1. HfF4 + CH3CH2OH → Hf(CH3CH2O)F3 + HF (gas-phase protonolysis): collision-limit rate theory on CCSD(T)//ωB97X-D3(BJ) (remark: the same calculation in ωB97M-V missed its lab check on rates; no saddle was found, and the real rate may be far lower) log10 of an upper bound on the high-pressure-limit rate coefficient in cm³ molecule⁻¹ s⁻¹ at 100 °C -12.4, log10 of an upper bound on the high-pressure-limit rate coefficient in cm³ molecule⁻¹ s⁻¹ at 200 °C -11.8, log10 of an upper bound on the high-pressure-limit rate coefficient in cm³ molecule⁻¹ s⁻¹ at 300 °C -11.4, log10 of an upper bound on the high-pressure-limit rate coefficient in cm³ molecule⁻¹ s⁻¹ at 400 °C -11.1
2. SiMe3(NMe2) adsorbed on α-cristobalite SiO2(101) with 4.9 Cl per nm², molecular adsorption, coverage 0.61 nm⁻²: ωB97M-V//r2SCAN+rVV10 (remark: not checked against measurements) binding energy to the surface (negative if bound) -0.46 eV